Computed values

Crystal & Space group & Method & Result \\
\hline
rhombohedral K$_3$AuS$_2$ & R$\bar{3}$c & r2SCAN+rVV10 & electric field gradient V$_{zz}$ at K 1.23 ×10²¹ V/m²; EFG asymmetry parameter η at the K site 0.75; magnitude of the K quadrupole coupling constant 1.79 MHz; highest-frequency K NQR line 0.976 MHz; electric field gradient V$_{zz}$ at S 10.3 ×10²¹ V/m²; EFG asymmetry parameter η at the S site 0.00 \\
trigonal KInVCl$_6$ & P$\bar{3}$1c & r2SCAN+U+rVV10 & electric field gradient V$_{zz}$ at K -0.95 ×10²¹ V/m²; EFG asymmetry parameter η at the K site 0.00; magnitude of the K quadrupole coupling constant 1.38 MHz; highest-frequency K NQR line 0.690 MHz; electric field gradient V$_{zz}$ at In 0.93 ×10²¹ V/m²; EFG asymmetry parameter η at the In site 0.03 \\
triclinic C$_{12}$H$_{10}$ClF$_3$O$_3$ & P$\bar{1}$ & r2SCAN+rVV10 & electric field gradient V$_{zz}$ at Cl 36.3 ×10²¹ V/m²; EFG asymmetry parameter η at the Cl site 0.16; magnitude of the Cl quadrupole coupling constant 71.8 MHz; highest-frequency Cl NQR line 36.1 MHz \\
tetragonal ordered Mg$_{0.5}$Zn$_{2.5}$Ti$_2$ & P4/mmm & r2SCAN & electric field gradient V$_{zz}$ at Mg 0.43 ×10²¹ V/m²; EFG asymmetry parameter η at the Mg site 0.00; magnitude of the Mg quadrupole coupling constant 2.07 MHz; highest-frequency Mg NQR line 0.622 MHz \\
trigonal SrAl$_2$SnSi & P3m1 & r2SCAN & electric field gradient V$_{zz}$ at Sr -0.56 ×10²¹ V/m²; EFG asymmetry parameter η at the Sr site 0.00; magnitude of the Sr quadrupole coupling constant 4.10 MHz; highest-frequency Sr NQR line 0.683 MHz; electric field gradient V$_{zz}$ at Sn 1.71 ×10²¹ V/m²; EFG asymmetry parameter η at the Sn site 0.00 \\
hexagonal SrPd$_3$Ag$_2$ & P6/mmm & r2SCAN & electric field gradient V$_{zz}$ at Sr 3.13 ×10²¹ V/m²; EFG asymmetry parameter η at the Sr site 0.00; magnitude of the Sr quadrupole coupling constant 23.1 MHz; highest-frequency Sr NQR line 3.85 MHz; electric field gradient V$_{zz}$ at Pd -5.62 ×10²¹ V/m²; EFG asymmetry parameter η at the Pd site 0.96 \\
Y2PdCu & P21/m & r2SCAN & electric field gradient V$_{zz}$ at Pd -8.49 ×10²¹ V/m²; EFG asymmetry parameter η at the Pd site 0.15; magnitude of the Pd quadrupole coupling constant 135 MHz; highest-frequency Pd NQR line 40.5 MHz; electric field gradient V$_{zz}$ at Cu -4.04 ×10²¹ V/m²; EFG asymmetry parameter η at the Cu site 0.34 \\
monoclinic C$_{12}$H$_{20}$BPSi & P2$_1$ & r2SCAN+rVV10 & electric field gradient V$_{zz}$ at Si -0.51 ×10²¹ V/m²; EFG asymmetry parameter η at the Si site 0.44; electric field gradient V$_{zz}$ at B 1.06 ×10²¹ V/m²; EFG asymmetry parameter η at the B site 0.11; magnitude of the B quadrupole coupling constant 1.04 MHz; highest-frequency B NQR line 0.522 MHz \\
Ag3Sn5P6 & I-43m & r2SCAN & electric field gradient V$_{zz}$ at Ag 8.56 ×10²¹ V/m²; EFG asymmetry parameter η at the Ag site 0.50; electric field gradient V$_{zz}$ at P -3.29 ×10²¹ V/m²; EFG asymmetry parameter η at the P site 0.91 \\
tetragonal La$_2$Pt$_3$Al$_4$Si & P$\bar{4}$m2 & r2SCAN & electric field gradient V$_{zz}$ at La 7.05 ×10²¹ V/m²; EFG asymmetry parameter η at the La site 0.90; magnitude of the La quadrupole coupling constant 35.1 MHz; highest-frequency La NQR line 6.87 MHz; electric field gradient V$_{zz}$ at Si -5.32 ×10²¹ V/m²; EFG asymmetry parameter η at the Si site 0.00 \\
tetragonal Ba$_2$SnBi$_4$ & I4/mmm & r2SCAN+rVV10 & electric field gradient V$_{zz}$ at Ba 5.12 ×10²¹ V/m²; EFG asymmetry parameter η at the Ba site 0.05; magnitude of the Ba quadrupole coupling constant 29.2 MHz; highest-frequency Ba NQR line 14.6 MHz; electric field gradient V$_{zz}$ at Sn 20.3 ×10²¹ V/m²; EFG asymmetry parameter η at the Sn site 0.00 \\
tetragonal ZrSnTe & P4/nmm & r2SCAN & electric field gradient V$_{zz}$ at Te -4.30 ×10²¹ V/m²; EFG asymmetry parameter η at the Te site 0.00 \\
tetragonal Ti$_5$CuSb$_2$ & I4/mcm & r2SCAN & electric field gradient V$_{zz}$ at Cu 2.95 ×10²¹ V/m²; EFG asymmetry parameter η at the Cu site 0.00; magnitude of the Cu quadrupole coupling constant 15.7 MHz; highest-frequency Cu NQR line 7.85 MHz; electric field gradient V$_{zz}$ at Sb 12.0 ×10²¹ V/m²; EFG asymmetry parameter η at the Sb site 0.81 \\
monoclinic KNd$_3$Te$_8$ & P2$_1$/c & r2SCAN+rVV10 & electric field gradient V$_{zz}$ at K 0.28 ×10²¹ V/m²; EFG asymmetry parameter η at the K site 0.39; magnitude of the K quadrupole coupling constant 0.409 MHz; highest-frequency K NQR line 0.210 MHz \\
triclinic La$_3$IrAg & P$\bar{1}$ & r2SCAN & electric field gradient V$_{zz}$ at Ag 4.56 ×10²¹ V/m²; EFG asymmetry parameter η at the Ag site 0.67 \\
Mn6FeCo & P4/mmm & r2SCAN & electric field gradient V$_{zz}$ at Fe -1.26 ×10²¹ V/m²; EFG asymmetry parameter η at the Fe site 0.00; electric field gradient V$_{zz}$ at Co 0.06 ×10²¹ V/m²; EFG asymmetry parameter η at the Co site 0.00; magnitude of the Co quadrupole coupling constant 0.602 MHz; highest-frequency Co NQR line 0.129 MHz \\